orthorhombic TiMnCu2S4 (Fmm2, #42), with the lattice vectors of Cu2MnZrS4 / PBEsol / mean distance to the nearest neighbour 2.318 Å / mean distance from the Ti site to its 4 nearest neighbours 2.309 Å
weberite-type Ag2Te2O7, biaxially strained by +1.5% in the (001) plane, cell otherwise fixed / r²SCAN / mean distance to the nearest neighbour 2.006 Å / shortest distance from Ag to its first shell of neighbours 2.295 Å / longest distance from Ag to its first shell of neighbours 2.809 Å
2H-CrCuO2, biaxially strained by +1.5% in the (0001) plane, cell otherwise fixed / PBEsol / mean distance to the nearest neighbour 1.882 Å / shortest distance from Cr to its first shell of neighbours 1.996 Å / longest distance from Cr to its first shell of neighbours 1.996 Å
La2BiTe (Cmme), +1.5% biaxial strain in the (001) plane, other dimensions held / r²SCAN / mean distance to the nearest neighbour 3.309 Å / shortest distance from Te to its first shell of neighbours 3.306 Å / longest distance from Te to its first shell of neighbours 3.362 Å
MnAg3 (P4/mmm), +2.4% shear strain between [110] and [001] / PBEsol / mean distance to the nearest neighbour 2.826 Å / shortest distance from Mn to its first shell of neighbours 2.826 Å / longest distance from Mn to its first shell of neighbours 2.875 Å
Pb4Zn4S7Se (P3m1), on the lattice of Pb4Cd4S7Se / r²SCAN / mean distance to the nearest neighbour 2.602 Å / mean distance from the Zn site to its 4 nearest neighbours 2.503 Å
cubic Mn2Sc (Fd-3m, #227), with the lattice vectors of ScOs2 / PBEsol / mean distance to the nearest neighbour 2.736 Å / mean distance from the Mn site to its 6 nearest neighbours 2.587 Å
orthorhombic SnCd3S3Te (Amm2, #38), with the lattice vectors of Pb3SnS3Te / r²SCAN / mean distance to the nearest neighbour 2.676 Å / mean distance from the Cd site to its 6 nearest neighbours 3.095 Å